* the aqueous reaction H2O2 + Ge(SiH3)3(SiH2OH) → H2O + Ge(SiH3)3(OSiH2OH), undissociated molecules at 1 mol/L in pure water, no explicit solvent: DLPNO-CCSD(T)/CBS//B3LYP-D4 plus ωB97M-V/SMD solvation (remark: checked against only a few measurements) free-energy change ΔG from reactants to products at 25 °C -437.4 kJ/mol
* organosilicate glass (SiCOH) with CH3/Si = 2/3 (Si27C18O45H54 model), reaction Si-O + HF → Si-F + H-O of one molecule with one Si-O bond, at one 1.63 Å bond picked as typical, with the attacked Si bonded to 3 O and 1 C, and the leaving O to 2 Si at an angle of 145° to the bond: PBE0-D3(BJ) on r2SCAN+rVV10 geometries (remark: barely checked against measurements; the glass is a bond-switching model; probably about 0.2 eV too low, to judge by coupled cluster on molecules) transition-state energy relative to the gas-phase molecule and pristine glass 1.06 eV, energy barrier relative to the most stable pre-reaction complex at the bond 1.38 eV
* gas-phase addition reaction Ir[MeC(NMe)2](CO)2 + SiH4 → IrH[MeC(NMe)2](SiH3)(CO)2, Me-amd: N,N'-dimethylacetamidinate: ωB97X-D3(BJ) entropy of activation at 298 K and 1 bar (singlet pathway, from separated reactants) -158.1 J/(mol K), ZPVE term in the enthalpy barrier for the singlet channel with respect to infinitely separated reactants 4.7 kJ/mol
* rutile-phase TiO2 containing 2 Al in place of Ti and 1 vacant O site per 8 formula units, lowest arrangement found, (001) film at -1% biaxial strain, space group Cm, the ideal rutile cell's axes a ≤ b: PBEsol on r2SCAN+rVV10 geometries (remark: not checked against measurements) a-axis Born effective charge averaged over the Al atoms 3.45 e, mean Born effective charge Z*_bb of Al 3.45 e, mean Al Born charge Z* parallel to the c axis 3.49 e, a-axis Born effective charge averaged over the Ti atoms 5.29 e, mean Born effective charge Z*_bb of Ti 5.29 e, mean Ti Born charge Z* parallel to the c axis 6.38 e
* antiparallel bilayer HfS2 sliding from AbC AcB to AbC BaC stacking, under a vertical pressure of 8 GPa, sites lettered from the bottom, anions in capitals: r2SCAN+rVV10 (remark: not checked against measurements) 2D elastic stiffness c11 (single layer) 90.8 N/m, 2D elastic stiffness c12 (single layer) 16.0 N/m
* bare NiAl(110), reaction MoO2Cl2 → MoO2Cl* + Cl*, 0.92 nm² cell, gas at 10 Pa: transition-state theory on rev-vdW-DF2//r2SCAN+rVV10 (remark: this method missed its lab check on sticking probabilities; a higher saddle may lie on the way; a structure isn't fully relaxed; the product can fall back, so it assumes a further step that takes 1 s) log10 of net reaction events per site per second at 150 °C, disregarding competing reactions -0.1, log10 of net reaction events per site per second at 250 °C, disregarding competing reactions 0.0, log10 of net reaction events per site per second at 350 °C, disregarding competing reactions 0.1, log10 of net reaction events per site per second at 450 °C, disregarding competing reactions 0.2
* Mn at the Σ7 (21-30)[0001] STGB in hcp Ru, substituting for Ru, 3.28 solute atoms per nm²: LDA moment on the Mn solute atom 3.30 μB
* aqueous conversion of [MoCl3(OH)2(H2O)]⁻ (octahedral, triplet) to [MoOCl3(H2O)2]⁻ (octahedral, singlet), balanced by liquid water: LC-ωPBE-D3(BJ)/SMD//B3LYP-D4 with no outer waters (remark: not checked against measurements) standard Gibbs energy change (ΔG°, 25 °C) 24.6 kJ/mol